Formula, Space group, Functional, Result
SrCoNpO₅, C2/c, r²SCAN+U, number of electrons in occupied 3d states per Co atom 7.1; occupied Co 3d band centre relative to the VBM -2.78 eV; number of electrons in occupied 6d states per Np atom 1.7; occupied Np 6d band centre relative to the VBM -4.03 eV; number of electrons in occupied 5f states per Np atom 3.5; occupied Np 5f band centre relative to the VBM -2.04 eV
Sr3Pd8Pt, R-3m, r2SCAN, optical absorption per unit volume of a small spherical particle in water between 400 and 700 nm 20 μm²/μm³; optical absorption per unit volume of a small spherical particle in water between 700 and 1350 nm 5.3 μm²/μm³
VMo₂Ir₃, Pmmm, r2SCAN, V 3d contribution to N(EF) in states per eV per V atom 1.16; Mo 4d contribution to N(EF) in states per eV per Mo atom 0.65; Ir 5d contribution to N(EF) in states per eV per Ir atom 0.43
Ba₂Au₃In, Fmmm, r2SCAN, N(EF) including spin-orbit coupling 0.64 per eV per atom